{"compound": "InGaZnO4 (amorphous)", "system": "Zn atom (bonded to 4 O; 3.38 Å from the defect) at an O vacancy (charge +2; the missing O was bonded to 2 Ga and 1 Zn; nearest metals Ga at 2.1 Å, Zn at 2.2 Å, Ga at 2.6 Å, Zn at 3.0 Å and In at 3.2 Å)", "method": "LAK on r²SCAN geometries", "remark": "such values missed their lab check; a learned potential made the glass", "⁶⁷Zn quadrupole coupling constant (C_Q) [MHz]": 29.9}
{"compound": "amorphous In-Zn oxide (In:Zn = 1:3)", "system": "Zn atom (bonded to 5 O at 1.91 to 2.40 Å), defect-free, quenched sample 4", "method": "r²SCAN", "remark": "such values missed their lab check; a learned potential made the glass", "⁶⁷Zn quadrupole coupling constant (C_Q) [MHz]": -23.6, "asymmetry parameter η of the electric field gradient tensor": 0.52}
{"compound": "amorphous multicomponent oxide with In, Ga and Zn cations in a mole ratio of 3:1:1", "system": "Zn atom (bonded to 4 O at 1.92 to 2.03 Å), quenched sample no. 1, free of defects", "method": "HSE06 on r²SCAN geometries", "remark": "such values missed their lab check; a learned potential made the glass", "⁶⁷Zn quadrupole coupling constant (C_Q) [MHz]": 14.6}
{"compound": "amorphous multicomponent oxide with In, Ga and Zn cations in a mole ratio of 1:3:6", "system": "Zn atom (bonded to 4 O; 3.75 Å from the defect) at an O vacancy (charge +2; the missing O was bonded to 1 Ga and 3 Zn; nearest metals Zn at 2.1 Å, Ga at 2.3 Å, Zn at 2.5 Å, Zn at 2.6 Å and Zn at 3.1 Å)", "method": "LAK on r²SCAN geometries", "remark": "such values missed their lab check; a learned potential made the glass; includes a lasting rearrangement of the glass", "⁶⁷Zn quadrupole coupling constant (C_Q) [MHz]": 33.4}
{"compound": "amorphous multicomponent oxide with In, Ga and Zn cations in a mole ratio of 1:3:2", "system": "Zn atom (bonded to 4 O; 3.77 Å from the defect) at an O vacancy (charge 0; the missing O was bonded to 3 Ga; nearest metals Ga at 1.4 Å, Ga at 1.7 Å, Ga at 2.1 Å, Ga at 3.5 Å and Ga at 3.5 Å)", "method": "LAK on r²SCAN geometries", "remark": "such values missed their lab check; a learned potential made the glass", "⁶⁷Zn quadrupole coupling constant (C_Q) [MHz]": 28.1}
{"compound": "amorphous multicomponent oxide with In, Ga and Zn cations in a mole ratio of 2:3:1", "system": "Zn atom (bonded to 4 O; 3.61 Å from the defect) at an O vacancy (charge 0; the missing O was bonded to 1 In and 2 Ga; nearest metals In at 1.4 Å, Ga at 2.0 Å, Ga at 2.5 Å, Zn at 3.5 Å and Ga at 3.5 Å)", "method": "r²SCAN", "remark": "such values missed their lab check; a learned potential made the glass", "⁶⁷Zn quadrupole coupling constant (C_Q) [MHz]": -22.9, "asymmetry parameter η of the electric field gradient tensor": 0.44}
{"compound": "amorphous multicomponent oxide with In, Ga and Zn cations in a mole ratio of 5:1:3", "system": "Zn atom (bonded to 4 O at 1.91 to 2.07 Å), quenched sample no. 4, free of defects", "method": "r²SCAN with semicore states", "remark": "such values missed their lab check; a learned potential made the glass", "⁶⁷Zn quadrupole coupling constant (C_Q) [MHz]": 18.4}
{"compound": "amorphous multicomponent oxide with In, Ga and Zn cations in a mole ratio of 4:1:1", "system": "Zn atom (bonded to 5 O at 1.94 to 2.28 Å), quenched sample no. 1, free of defects", "method": "r²SCAN", "remark": "such values missed their lab check; a learned potential made the glass", "⁶⁷Zn quadrupole coupling constant (C_Q) [MHz]": -32.5, "asymmetry parameter η of the electric field gradient tensor": 0.45}